Calculated properties

When AuSn (Pnma) is calculated with r²SCAN, the average phonon frequency of the Au atoms is 69 cm^-1 and the average phonon frequency of the Sn atoms is 92 cm^-1.